Computed values

Task: estimate the transition-state theory on rev-vdW-DF2//r²SCAN+rVV10 result for WOCl4 adsorbed on a full inhibitor layer of (dimethylamino)trimethylsilane (bound by SiMe3(NMe2) → SiC5H14N* + ½ H2; 2.0 per nm²), less one molecule per cell, on bare W(110) (1.48 nm² cell) (remark: not checked against measurements; with estimated vibrations).
Answer: Arrhenius activation energy E$_{a}$,des for desorption of the intact molecule, T = 400 °C 4.04 eV, log10 of the first-order rate constant for molecular desorption in s⁻¹ at 250 °C -21.3, log10 of the first-order rate constant for molecular desorption in s⁻¹ at 400 °C -12.5 and log10 of the first-order rate constant for molecular desorption in s⁻¹ at 550 °C -7.1

Q: What does transition-state theory on optB88-vdW//r²SCAN+rVV10 give for MoCl5 adsorbed on a full inhibitor layer of phenol (bound by phenol + OH* → C6H5O* + H2O; 4.1 per nm²), less one molecule per cell, on a-SiO$_{2}$ slab with 4.1 surface OH per nm² (surface cell area 1.45 nm²) (remark: not checked against measurements; one patch of a glass that a learned potential made; the slab has a lower form; with estimated vibrations)?
A: The Arrhenius activation energy E$_{a}$,des for desorption of the intact molecule, T = 400 °C is 0.73 eV, the log10 of the first-order rate constant for molecular desorption in s⁻¹ at 250 °C is 9.5, the log10 of the first-order rate constant for molecular desorption in s⁻¹ at 400 °C is 11.1 and the log10 of the first-order rate constant for molecular desorption in s⁻¹ at 550 °C is 12.1.

Task: estimate the transition-state theory on rev-vdW-DF2//r²SCAN+rVV10 result for diethylzinc adsorbed on amorphous HfO2 with 6.7 OH per nm² (1.19 nm² cell) (remark: not checked against measurements; one patch of a glass that a learned potential made).
Answer: Arrhenius activation energy E$_{a}$,des for desorption of the intact molecule, T = 250 °C 0.66 eV, log10 of the first-order rate constant for molecular desorption in s⁻¹ at 150 °C 9.3, log10 of the first-order rate constant for molecular desorption in s⁻¹ at 250 °C 10.9, log10 of the first-order rate constant for molecular desorption in s⁻¹ at 350 °C 11.9 and log10 of the first-order rate constant for molecular desorption in s⁻¹ at 450 °C 12.6

Q: What does transition-state theory on r²SCAN+rVV10 give for tricarbonyl(trimethylenemethane)ruthenium adsorbed on a full inhibitor layer of pinacolborane (bound by HBpin → BC6H12O2* + ½ H2; 2.5 per nm²), less one molecule per cell, on clean Ru(0001) (surface cell area 1.57 nm²) (remark: not checked against measurements; with estimated vibrations)?
A: The Arrhenius activation energy E$_{a}$,des for desorption of the intact molecule, T = 250 °C is 4.11 eV, the log10 of the pre-exponential factor for molecular desorption in s⁻¹ at 250 °C is 18.2, the log10 of the first-order rate constant for molecular desorption in s⁻¹ at 150 °C is -30.8, the log10 of the first-order rate constant for molecular desorption in s⁻¹ at 250 °C is -21.4 and the log10 of the first-order rate constant for molecular desorption in s⁻¹ at 350 °C is -15.1.